According to r2SCAN+rVV10, triclinic Cu3Nb2N3S (P1, No. 1) has a crystal density of 6.97 g/cm3, a signed distance to the hull of all other phases (positive above) of 85 meV/atom, a cohesive energy of 5.49 eV per atom and a density of states at the Fermi level of 0.23 per eV per atom.
According to r²SCAN, triclinic MnGeSi2N5 (P-1, No. 2) has a V/N of 11.2 Å³/atom.
According to r²SCAN, tetragonal Zr2TiMo4CrN3 (P4/mmm, No. 123) has a crystal density of 8.15 g/cm3, a signed distance to the hull of all other phases (positive above) of 91 meV/atom, a cohesive energy of 6.10 eV per atom and a density of states at the Fermi level of 0.28 per eV per atom.
At the r2SCAN+rVV10 level, triclinic GeSe3 (P1, No. 1) shows a V/N of 27.3 Å³/atom.
At the r²SCAN level, tetragonal ZnO (zinc oxide) (I4/mcm, No. 140) shows a ΔHf of -1.49 eV per atom. As measured, ZnO (wurtzite, P63mc) has a formation enthalpy of -83.2 kcal/mol.
According to r2SCAN+U+rVV10, rhombohedral TiCO3 (R-3c, No. 167) has a net magnetization of 0.00 μB/atom.
According to GGA-PBEsol, VFeAu (P4/nmm) has a shear modulus G of 51 GPa and an E-modulus of 141 GPa.
At the r²SCAN level, triclinic Y2MoO5 (P-1, No. 2) shows a V/N of 13.0 Å³/atom.
At the r²SCAN level, tetragonal LiCeO2 (P4/mmm, No. 123) shows a V/N of 12.0 Å³/atom.
According to r²SCAN, CaPb(AsO4)2 (I-4m2) has a bulk modulus B of 108 GPa.
At the r²SCAN level, the (111) surface of ZrRh4Ir (F-43m) (remark: perhaps lowered by a distortion) shows a surface formation energy of 1.72 J/m2.
According to HSE06, orthorhombic SrF2 (strontium fluoride) (Amm2, No. 38) has a calculated band gap Eg of 9.28 eV.
At the GGA-PBEsol level, trigonal TiMnRu2Si2 (P-3m1, No. 164) shows a calculated band gap Eg of 0.00 eV.
According to r2SCAN+U, cubic Mg2CoO4 (Fd-3m, No. 227) has a highest magnetic moment on any atom of 3.06 μ_B, a magnetization of 0.00 T and a magnetic energy difference ΔE = E_other − EFM (lowest-energy other order) of -50 meV per magnetic atom.
At the r²SCAN level, orthorhombic Y12Fe2Ni2CuPb (Immm, No. 71) shows a shear modulus G of 32 GPa and an E-modulus of 80 GPa.
At the r²SCAN level, cubic La2AgIn (Fm-3m, No. 225) shows a ΔHf of -0.45 eV per atom.
At the HSE06 level, Na2RhSnO6 (P21/c) shows a calculated smallest valence-to-conduction band separation at the same k-point of 1.22 eV.
At the r²SCAN level, trigonal MgVMo3N6 (P-31m, No. 162) shows a bulk modulus B of 247 GPa.
At the r²SCAN level, cubic TaV2Al (Fm-3m, No. 225) shows a ΔHf of -0.32 eV per atom.
At the r2SCAN+rVV10 level, triclinic MgSiO2(CO3) (P1, No. 1) shows a ΔHf of -2.42 eV per atom.
According to GGA-PBEsol, monoclinic ZrTaCo2 (P21/m, No. 11) has a bulk modulus B of 191 GPa.
According to r²SCAN, BaAg2O2 (I41/amd) has a V/N of 18.5 Å³/atom.
At the r²SCAN level, monoclinic Ce4Os3 (C2/m, No. 12) shows a shear modulus G of 12 GPa and an E-modulus of 36 GPa.
According to r2SCAN+DMFT at 600 K with a fixed double counting, hexagonal CoNiGe (P63/mmc, No. 194) (double counting: fixed, kelvin: 600) has a magnetic-ion contribution to the states at the poorer edge of the DMFT gap (0 if there is no gap or a wide band sets it) of 0.00 %.